Simulation summary

YZr$_3$N$_4$ in Pm$\bar{3}$m by GGA-PBEsol → calculated VBM–CBM gap 0.0 eV
Ba2LaTaO6 in C2/m, -2% biaxial strain in the (001) plane by LDA → calculated lowest direct band-gap energy E$_{dir}$ 3.615 eV